alpha-magnesium arsenide, $\mathrm{V_{As}}$, Wyck. 8a, frac. coords. 0 0 0, most defect-favoring growth limit by r2SCAN with HSE06 band edges => defect formation energy of the +3 charge state for E$_{F}$ at the valence band edge -0.61 eV, defect formation energy of the +2 charge state for E$_{F}$ at the valence band edge -0.23 eV, defect formation energy of the +1 charge state for E$_{F}$ at the valence band edge 0.33 eV, defect formation energy of the 0 charge state for E$_{F}$ at the valence band edge 2.21 eV, defect formation energy of the -1 charge state for E$_{F}$ at the valence band edge 4.36 eV
Cu2WO4 (P-1), (010) surface, ending in half a plane of O over half a plane of O and CuW, from the bulk band edges by r2SCAN => valence band maximum below the vacuum level 6.0 eV